Calculated properties

According to HSE06, Cs2ZnFe3F12 (space group C2/m, monoclinic) has a maximum absolute site-projected moment within Fe spheres of 4.10 μ_B and a maximum absolute site-projected moment within F spheres of 0.12 μ_B.
At the HSE06 level, CoF3 (space group I4/mcm) shows a maximum absolute site-projected moment within Co spheres of 3.17 μ_B. When CoF3 (R-3c) is measured, the ordered moment is 4.4 μB (for Co, 4.2 K).
At the HSE06 level, Ag2CuAuF6 (space group P-1, triclinic) shows a maximum absolute site-projected moment within Cu spheres of 0.80 μ_B and a maximum absolute site-projected moment within Au spheres of 0.58 μ_B.
At the HSE06 level, K2VBr2Cl4 (space group I4/m) shows a maximum absolute site-projected moment within V spheres of 0.96 μ_B.
According to HSE06, NH4NiMoSe4 (space group P1, triclinic) has a maximum absolute site-projected moment within Ni spheres of 0.92 μ_B.
According to HSE06, Sr10CoFe4Mo5O30 (space group P1, triclinic) has a maximum absolute site-projected moment within Fe spheres of 3.57 μ_B and a maximum absolute site-projected moment within Co spheres of 2.63 μ_B.
At the HSE06 level, CuSn(NH3)2(OH)6 (space group P-1, triclinic) shows a maximum absolute site-projected moment within Cu spheres of 0.73 μ_B.
At the HSE06 level, Mn6O5F7 (space group P1, triclinic) shows a maximum absolute site-projected moment within Mn spheres of 4.05 μ_B and a maximum absolute site-projected moment within F spheres of 0.13 μ_B.
According to HSE06, Cd3MnCl8 (space group R-3m) has a maximum absolute site-projected moment within Mn spheres of 4.52 μ_B.
According to HSE06, FeAu3O6 (space group C2/m, monoclinic) has a maximum absolute site-projected moment within Fe spheres of 4.02 μ_B.
At the HSE06 level, BaIn2UBr8 (space group P2/m) shows a maximum absolute site-projected moment within U spheres of 1.94 μ_B.
According to HSE06, TiNb3Se6 (space group P6322) has a maximum absolute site-projected moment within Ti spheres of 0.86 μ_B.